{"compound": "cyclo[C(CH2CH3)(SiCl2)CHCHCHCH] adsorbed on RuSi(110) (CsCl structure) with mixed Ru/Si termination", "method": "RPBE//rev-vdW-DF2", "remark": "the same calculation in rev-vdW-DF2 missed its lab check", "formation energy w.r.t. CH4(g) + SiH4(g) + HCl(g) + H2(g) [eV]": 6.79}
{"compound": "Zn-Hf co-doped wurtzite AlN with 8.33% Zn and 8.33% Hf on the cation sites", "system": "(0001) film, biaxial strain ε = -2%, one Al40Zn4Hf4N48 quasirandom cell, no domain walls", "method": "DFT-LDA", "remark": "not checked against measurements", "elastic constant C11 [GPa]": 383, "elastic constant C12 [GPa]": 172, "elastic constant C13 [GPa]": 128, "elastic constant C33 [GPa]": 366, "elastic constant C44 [GPa]": 90}
{"compound": "SiMe3Cl adsorbed on a free monolayer of h-BN", "system": "coverage 0.74 per nm², intact", "method": "r2SCAN+rVV10", "minimum nonbonded Cl(ads)···B(surf) distance [angstrom]": 3.54}
{"compound": "the gas-phase dissociative electron attachment e⁻ + MoCl2(NMe2) → MoCl(NMe2) + Cl⁻", "method": "ωB97M-V//ωB97X-D3(BJ)", "remark": "not checked against measurements", "reaction threshold energy from thermochemistry at 0 K [eV]": 0.75}
{"compound": "non-crystalline SiBCN with 8 atom % H (represented by Si28B24N54C8H10)", "system": "reaction Si-N + NH3 → Si-NH2 + H-N of one molecule with one Si-N bond, attack at the Si of one SiN4 unit, 1.75 Å bond taken as typical, leaving N shared by 3 Si at 99° and 125° to this bond", "method": "r2SCAN+rVV10", "remark": "barely checked against measurements; the glass is a bond-switching model; this glass's gap and easiest reactions may be those of defects; probably about 0.2 eV too low, to judge by coupled cluster on molecules; the attacked bond doesn't fully break", "TS energy (relative to the isolated molecule and bare glass) [eV]": 4.05, "activation energy E_a from the lowest-energy pre-reaction state at the bond [eV]": 4.70}
{"compound": "corundum (Al2O3)", "system": "Si on the Al site complexed with H in an interstitial position (Si_Al–H_i), charge +1, spin 1/2, about C1 symmetry, nucleus: O with 4 Al at 1.84 to 1.98 Å and 1 H at 2.03 Å, 2.03 Å from the atom with the most spin", "method": "r2SCAN on HSE06 geometries", "remark": "this charge is never the stable one", "C_Q(¹⁷O) [MHz]": 2.16, "∫(ρ↑ − ρ↓) dV over the atom's Voronoi cell [electrons]": 0.050}
{"compound": "Si-doped tetragonal HfO2 (P42/nmc) with 6.25% of the cation sites substituted", "system": "+1% biaxial strain relative to the polar phase's (001) plane, lowest-energy orientation for this phase, one Hf30Si2O64 SQS cell", "method": "r2SCAN+rVV10", "remark": "this method missed its lab check; the tetragonal cell is distorted, and is tetragonal only on average", "mean static dielectric constant at fixed strain": 24.6, "static κ normal to the film at fixed strain, in-plane fourfold axis": 27.7, "smallest principal value of ε_r^S (static)": 18.1, "middle principal static relative permittivity at fixed strain": 26.3, "largest principal static dielectric constant at fixed strain": 29.4}
{"compound": "HfO2 (polar orthorhombic Pca2₁) doped with In on 6.25% of the cation sublattice and charge-balanced by vacancies on 1.56% of O sites", "system": "biaxially strained (+2%) (001) film, one Hf30In2O63 special quasi-random supercell, monodomain state, direction 1 the long axis and direction 3 the polar axis, with P measured from fluorite", "method": "r2SCAN+rVV10", "remark": "not checked against measurements", "elastic constant C44 [GPa]": 86, "elastic constant C55 [GPa]": 71, "elastic constant C66 [GPa]": 104}